Computed values

## Rb2Al2O(PO4)2 (P-1, no. 2)
r2SCAN meta-GGA results
slope of E_g versus pressure: 138 meV/GPa
calculated band gap volume deformation potential: -3.84 eV
calculated volume deformation potential of the minimum direct band gap: -4.35 eV
inverse volume compressibility: 27.8 GPa

## C2H5CuO4P (P21/c)
r2SCAN+rVV10 results
slope of E_g versus pressure: -36.2 meV/GPa
calculated band gap volume deformation potential: 0.78 eV
calculated volume deformation potential of the minimum direct band gap: 0.38 eV
d ln M/d ln V: 0.02
inverse volume compressibility: 21.4 GPa

## NiPd(BO3)2 (R-3)
r2SCAN+U results
slope of E_g versus pressure: 10.4 meV/GPa
calculated band gap volume deformation potential: -1.82 eV
calculated volume deformation potential of the minimum direct band gap: -1.79 eV
d ln M/d ln V: 0.03
inverse volume compressibility: 174 GPa

## Na6CdBr6Cl2 (Fm-3m, no. 225)
r2SCAN+rVV10 results
slope of E_g versus pressure: -16.0 meV/GPa
calculated band gap volume deformation potential: 0.35 eV
calculated volume deformation potential of the minimum direct band gap: 0.35 eV
inverse volume compressibility: 22.1 GPa

## PtSnSe4 (C2/m)
r2SCAN+rVV10 results
slope of E_g versus pressure: -122 meV/GPa
calculated band gap volume deformation potential: 4.20 eV
calculated volume deformation potential of the minimum direct band gap: 2.13 eV
inverse volume compressibility: 34.4 GPa

## Cs2(N3)I (P4/mbm, no. 127)
r2SCAN+rVV10 results
slope of E_g versus pressure: -75.7 meV/GPa
calculated band gap volume deformation potential: 1.32 eV
calculated volume deformation potential of the minimum direct band gap: 1.31 eV
inverse volume compressibility: 17.4 GPa

## zinc silicate-III (Pnma, no. 62)
r2SCAN meta-GGA results
slope of E_g versus pressure: 29.2 meV/GPa
calculated band gap volume deformation potential: -2.53 eV
calculated volume deformation potential of the minimum direct band gap: -2.53 eV
inverse volume compressibility: 86.6 GPa

## cadmium telluride (Pnma, no. 62)
r2SCAN+rVV10 results
slope of E_g versus pressure: -154 meV/GPa
calculated band gap volume deformation potential: 2.46 eV
inverse volume compressibility: 15.9 GPa
experimental value: CdTe (4-coordinated): bulk modulus = 42 GPa; CdTe (F-43m): pressure slope of the gap = 80 meV/GPa